Computed values

argutite (germanium(IV) oxide), Au interstitial defect (Au$_{\mathrm{i}}$), most stable configuration on the diffusion path by HSE06 (remark: not checked against measurements) => P$_{min}$ (q = +1, E$_F$ at VBM), lowest principal value of the elastic dipole tensor P$_{ij}$ (P > 0 for expansion) 32.2 eV, intermediate principal value of the elastic dipole tensor (positive = expansive) for charge state +1, Fermi level at the VBM 41.7 eV, largest eigenvalue of the defect force-dipole tensor at charge +1, with the Fermi level at the valence band edge (positive when the defect expands the lattice) 43.2 eV
monoclinic hafnium(IV) oxide, W-Ca pair (W$_{\mathrm{Hf}}$–Ca$_{\mathrm{Hf}}$), lowest-energy structure taken separately for each charge by HSE06 (remark: the supercell may bias an open shell's anisotropy; not checked against measurements) => P$_{min}$ (q = -1, E$_F$ at VBM), lowest principal value of the elastic dipole tensor P$_{ij}$ (P > 0 for expansion) 2.1 eV, intermediate principal value of the elastic dipole tensor (positive = expansive) for charge state -1, Fermi level at the VBM 2.6 eV, largest eigenvalue of the defect force-dipole tensor at charge -1, with the Fermi level at the valence band edge (positive when the defect expands the lattice) 7.6 eV